H interstitial in an amorphous In-Zn mixed oxide (In:Zn = 1:2 by moles of metal), 156-atom sample no. 4, Fermi level at the conduction band minimum, against ½H2 | HISS (remark: a learned potential made the glass; not checked against measurements; includes a lasting rearrangement of the glass) | defect formation energy at the lowest-energy site (q = -1, OH beside two trapped electrons): 0.12 eV
H interstitial in amorphous In-Ga-Zn-O (In:Ga:Zn = 2:1:1), 171-atom sample no. 3, Fermi level at the conduction band minimum, against ½H2 | HISS (remark: a learned potential made the glass; not checked against measurements) | defect formation energy at the lowest-energy site (q = -1, OH beside two trapped electrons): 0.07 eV
H interstitial in amorphous In-Si-Zn-O (In:Si:Zn = 3:1:2), 145-atom sample no. 3, Fermi level at the conduction band minimum, against ½H2 | HSE06 (remark: a learned potential made the glass; not checked against measurements) | formation energy at the most stable site in charge state +1: -0.91 eV | formation energy at the most stable site in charge state -1 (hydride only at charge -1): 0.21 eV | defect formation energy at the lowest-energy site (q = -1, OH beside two trapped electrons): -0.29 eV